- YPdAg (Cmcm, no. 63), (130) surface plane: DFT (r2SCAN) adsorption energy of H by r2SCAN -0.494 eV, adsorption energy of CO by r2SCAN -1.27 eV, adsorption energy of H less that of CO by r2SCAN 0.78 eV
- Nb4NiGa (P4/mcc, no. 124), (211) surface plane: DFT (r2SCAN) adsorption energy of H by r2SCAN -1.094 eV
- Co3InN (Pm-3m, no. 221), (100) surface plane: DFT (r2SCAN) adsorption energy of H by r2SCAN -0.49 eV, adsorption energy of S by r2SCAN -1.526 eV, adsorption energy of H less that of S by r2SCAN 1.04 eV
- Tm6Fe2Tl (Immm, no. 71), (100) surface plane: DFT (r2SCAN) adsorption energy of H by r2SCAN -1.228 eV, adsorption energy of CO by r2SCAN -3.29 eV, adsorption energy of H less that of CO by r2SCAN 2.06 eV
- Ta4Nb2C5 (C2/m, no. 12), (10-1) surface plane, slab: large: DFT (r2SCAN) adsorption energy of H by r2SCAN -0.46 eV
- CaFe2SiC (Cmcm, no. 63), (112) surface plane: DFT (r2SCAN) adsorption energy of H by r2SCAN -0.942 eV, adsorption energy of CO by r2SCAN -2.18 eV, adsorption energy of H less that of CO by r2SCAN 1.24 eV
- NiPt8 (I4/mmm), (301) surface: DFT (r2SCAN) adsorption energy of H by r2SCAN -0.55 eV, adsorption energy of O by r2SCAN 0.96 eV, adsorption energy of H less that of O by r2SCAN -1.51 eV
- Mn4SiP (Pnma, no. 62), (114) surface plane: DFT (r2SCAN) adsorption energy of H by r2SCAN -0.92 eV, adsorption energy of N by r2SCAN -1.27 eV, adsorption energy of H less that of N by r2SCAN 0.355 eV
- Zn2VO4 (P4122, no. 91), (001) surface plane, slab: large: DFT (r2SCAN) adsorption energy of H by r2SCAN -0.46 eV, adsorption energy of N by r2SCAN 2.82 eV, adsorption energy of H less that of N by r2SCAN -3.283 eV
- CaPd3O4 (Pm-3n, no. 223), (211) surface plane: DFT (r2SCAN) adsorption energy of H by r2SCAN -1.25 eV, adsorption energy of CO by r2SCAN -1.739 eV, adsorption energy of H less that of CO by r2SCAN 0.49 eV
- Pd4Au5 (I4/mmm, no. 139), (301) surface plane, slab: large: DFT (r2SCAN) adsorption energy of H by r2SCAN -0.49 eV
- Pt2Au13 (P-1, no. 2): DFT (r2SCAN) adsorption energy of H by r2SCAN -0.48 eV, adsorption energy of OOH by r2SCAN 4.007 eV, adsorption energy of H less that of OOH by r2SCAN -4.49 eV
- FeCo3Ni3 (P63/m, no. 176), (0001) surface plane: DFT (r2SCAN) adsorption energy of H by r2SCAN -0.60 eV, adsorption energy of CO by r2SCAN -1.763 eV, adsorption energy of H less that of CO by r2SCAN 1.16 eV
- Zr6CN2 (P42/mnm, no. 136), slab: large: DFT (r2SCAN) (remark: −1.55 eV and −1.24 eV on other faces) adsorption energy of H by r2SCAN -1.10 eV
- HfTi2O (Cmmm), (021) surface: DFT (r2SCAN) adsorption energy of H by r2SCAN -1.309 eV
- Ta2Nb5W5 (C2/m, no. 12), (001) surface plane: DFT (r2SCAN) adsorption energy of H by r2SCAN -1.13 eV, adsorption energy of N by r2SCAN -2.29 eV, adsorption energy of H less that of N by r2SCAN 1.16 eV